Computed values

| Compound | Symmetry | Method | Remark | Result | measured |
|---|---|---|---|---|---|
| In2Se3 | P31m, trigonal | r2SCAN+rVV10 | - | calculated Eg (direct) 0.64 eV | In2Se3 (phase not stated): smallest direct gap 1.42 eV (direct) |
| Dy3GaO6 | Cmc21, orthorhombic | DFT-HSE06 | 4f levels left out | calculated Eg (direct) 5.47 eV | - |
| Ca14Ti13H4O38 | Pm, monoclinic | r2SCAN+U | - | calculated Eg (direct) 2.46 eV | - |
| Cs2MgI4 | I4/mmm | DFT-HSE06 | - | calculated Eg (direct) 3.85 eV | - |
| NaY2CuO4 | P-3m1 | DFT-HSE06 | - | calculated Eg (direct) 4.33 eV; calculated band gap including spin-orbit coupling 4.15 eV; volumetric mass density 4.69 g/cm3; formation energy with respect to competing phases 17 meV/atom | - |
| hexagonal ZnTiO3 | - | PBE0 | - | calculated Eg (direct) 5.64 eV; volumetric mass density 5.20 g/cm3 | band gap 3.06 eV, density 5.16 g/cm³ |
| KBa2IrO6 | P21/c | DFT-HSE06 | - | calculated Eg (direct) 1.22 eV | - |
| Ag2MgSiSe4 | I-42m, tetragonal | DFT-HSE06 | - | calculated Eg (direct) 1.86 eV; calculated band gap including spin-orbit coupling 1.78 eV | - |